Simulation summary

When Si(CH3)3–OSiH3 + HF (aqueous Si–O cleavage, low-k organosilicate cluster model) (associative pathway, 3 additional explicit waters, etchant concentration 1 mol/L) is calculated with LC-ωPBE-D3(BJ)/SMD//B3LYP-D4 (remark: this method missed its lab check; the change with temperature is unreliable), the log10 of the Eyring rate per bond in s⁻¹ (80 °C, 1 mol/L of etchant) is -5.1.
We ran rev-vdW-DF2//r²SCAN+rVV10 on the reaction Si* + 2 BCl3(g) → [2 B in Si's place, with 2 Cl adsorbed]* + SiCl4(g) at a top Si atom (originally bonded to 4 O) on amorphous SiO2 (1.4 free OH per nm²) (A = 1.45 nm² per surface cell) (remark: not checked against measurements; a state may be metastable; one patch of a glass that a learned potential made; the site is in a strained three-membered ring; the surface is metastable, as it has a lower form) and found that its reaction energy of the conversion is -2.90 eV.